- a free-standing (101) film of 6 cation layers cut from tetragonal (P42/nmc) ZrO2, indexed on a 3.6 × 3.6 × 5.2 Å cell, bare, doped with 1 Mg for Zr and 1 O vacancy per 45 Å² cell, dopants in the second cation layer: r2SCAN on r2SCAN+rVV10 geometries (remark: the same calculation in r2SCAN+rVV10 missed its lab check; the doped film is only metastable with the dopants in the middle; includes a rearrangement of a face with the dopants in the middle) segregation energy from the film's middle (negative if favorable) -1.013 eV per Mg